Computed values

Within DFT-PBEsol, a K dopant on a Sr site (KSr) in SrTl (#123) (doped at 1 in 16, biaxially strained by +2.4% in the (001) plane) is found to have an a-axis lattice constant of 4.121 Å, a lattice parameter c of 3.905 Å, an avg. dopant–NN distance (14 neighbors) of 3.758 Å and a volume change per atom of 0.318 %.

Within DFT-PBE, AlHf (#187) is found to have an a-axis lattice constant of 3.062 Å, a lattice parameter c of 4.850 Å, a density ρ of 8.664 g/cm³, a mean distance to the closest neighbouring atom of 3.001 Å and a minimum interatomic distance of 3.001 Å. In experiments on AlHf (Bf type, Cmcm), the density is 9.07 g/cm³ (powder, X-ray density from cell).